Simulation summary

[r2SCAN + a Boltzmann size-effect model] CuMg2 [Fddd, No. 70], top surface (111), transport within that plane at right angles to [1-10], monocrystalline, completely diffuse boundary scattering, a shortest and c longest lattice parameter (remark: not checked against measurements; its bulk resistivity comes from a calculation that missed its lab check): thin-film resistivity at 295 K and 5 nm thickness = 22.5 micro-ohm cm, thin-film resistivity at 295 K and 10 nm thickness = 15.6 micro-ohm cm, thin-film resistivity at 295 K and 20 nm thickness = 11.6 micro-ohm cm
[r2SCAN+rVV10] polar orthorhombic (Pca21) HfO2 with Cr on 6.25% of the cation sites and compensating vacancies on 1.56% of the O sites, stress-free, Hf30Cr2O63 SQS supercell, one configuration (remark: not checked against measurements): a-axis length = 5.223 Å, lattice constant b = 5.010 Å, unit-cell parameter c = 5.028 Å
[ωB97M-V//ωB97X-D3(BJ)] electron-impact ion-pair formation from gas-phase WBr6 giving WBr5⁺ and Br⁻ (remark: not checked against measurements): thermodynamic threshold (T = 0 K) = 6.29 eV
[HSE06 hybrid DFT] CaF2 [Fm-3m], vacancy of Ca next to a vacancy of F, in its lowest form at each charge (remark: the supercell may bias an open shell's anisotropy; not checked against measurements): P_min (q = 0), lowest principal value of the elastic dipole tensor Pij (P > 0 for expansion) = 0.0 eV, P2 (q = 0), elastic dipole tensor eigenvalue with P1 ≤ P2 ≤ P3 (positive for expansion) = 3.8 eV, largest principal value of the elastic dipole tensor in charge state 0 (positive for lattice expansion) = 5.5 eV
[r2SCAN-D4//ωB97X-D3(BJ)] Cr(CO)5⁻ formation through loss of neutral CO in DEA to gaseous Cr(CO)6 (remark: not checked against measurements): thermodynamic threshold (T = 0 K) = -0.49 eV
[r2SCAN+rVV10] H-passivated Si(001)-2×1, except at the reaction site, with a single Sb atom in the closest non-bonded top-layer site of the same type, reaction SiH2Cl2(g) → SiH2Cl* + Cl* (dissociative adsorption) at the two atoms of one dimer (bare Si and bare Si), Sb without H, 2.36 nm² supercell: TS distance between the two Si atoms that become bonded = 3.00 Å, R(Cl-Si) in the transition-state geometry, new bond = 2.38 Å, transition-state interatomic distance of the Si–Cl bond broken in the reaction = 2.17 Å, lower bound on the imaginary frequency of the transition state = 57 1/cm
[HSE06 on r2SCAN geometries] amorphous In-Ga-Zn-O (In:Ga:Zn = 2:2:1), O atom (bonded to 2 Ga and 1 Zn; 3.15 Å from the defect) at interstitial H (charge -1; as a hydroxyl; nearest metals In at 2.5 Å, Zn at 2.5 Å, In at 2.9 Å, Zn at 3.0 Å and In at 3.2 Å) (remark: such values missed their lab check; a learned potential made the glass; metals trap two of the electrons, and in HSE06 such forms are almost never as stable as charge +1; includes a lasting rearrangement of the glass): ¹⁷O quadrupole coupling constant (C_Q) = 5.21 MHz
[binary-encounter-Bethe (BEB) theory on Hartree-Fock orbitals with an ωB97M-V threshold] gaseous B(O)Me, name: methyloxoboron (remark: not checked against measurements): k_ion (Maxwellian electrons, kBT = 2 eV) = 4.3e-17 m³/s, k_ion (Maxwellian electrons, kBT = 3 eV) = 5.3e-16 m³/s, k_ion (Maxwellian electrons, kBT = 5 eV) = 4.8e-15 m³/s, k_ion (Maxwellian electrons, kBT = 10 eV) = 3.1e-14 m³/s
[transition-state theory on r2SCAN+rVV10] bare Pt(111) surface, reaction BuSH → SBu* + H* (by S-H scission; BuSH = butanethiol), A = 1.07 nm², P = 10 Pa (remark: this method missed its lab check on sticking probabilities; its electronic state is in doubt): common logarithm of the net per-site reaction rate in s⁻¹ at 150 °C, competition from other reactions ignored = 4.4, common logarithm of the net per-site reaction rate in s⁻¹ at 250 °C, competition from other reactions ignored = 4.4, common logarithm of the net per-site reaction rate in s⁻¹ at 350 °C, competition from other reactions ignored = 4.3, common logarithm of the net per-site reaction rate in s⁻¹ at 450 °C, competition from other reactions ignored = 4.3
[ωB97M-V//PBE0-D3(BJ)] gas-phase reaction [Li(NEt2)]2 → 2 Li(NEt2) (remark: not checked against measurements): ΔH_298K of dissociation = 211.7 kJ mol⁻¹, ΔrG (298 K, 1 bar) = 161 kJ mol⁻¹, ΔrG (500 K, 1 bar) = 124 kJ mol⁻¹, ΔrG (700 K, 1 bar) = 88 kJ mol⁻¹
[transition-state theory on r2SCAN+rVV10] otherwise clean pseudomorphic Si0.5Ge0.5(001)-2×1 on Si (−2.0% in-plane strain), reaction SiH3* → SiH2* + H* (decomposition of an adsorbed fragment; the group's H moves to a surface Si atom that is three or more bonds from its site, and its Si atom bonds to a surface Ge atom that is two bonds from its site) at the two atoms of one dimer (Si-SiH3 and Si-H), periodic surface cell, 2.36 nm² (remark: this method missed its lab check on barriers; a spin crossing wasn't calculated; a state with two lone dangling bonds may have a lower, spin-polarized form; a structure isn't fully relaxed; one random arrangement of the alloy; the reference surface relaxed to a lower form): log₁₀ of the first-order rate constant for barrier crossing at 400 °C, in s⁻¹ = 5.6, log₁₀ of the first-order rate constant for barrier crossing at 600 °C, in s⁻¹ = 7.2, log₁₀ of the first-order rate constant for barrier crossing at 800 °C, in s⁻¹ = 8.2, log₁₀ of the first-order rate constant for barrier crossing at 1000 °C, in s⁻¹ = 8.9
[r2SCAN meta-GGA] hexagonal La2O3, Y substituting for La (Y_La), most favourable atomic arrangement for each defect charge (remark: not checked against measurements): relaxation volume ΔV_rel of the -1 charge state, Fermi energy at the valence band edge = -4.7 Å³, ΔV_rel (q = -1, EF = EC) = -5.0 Å³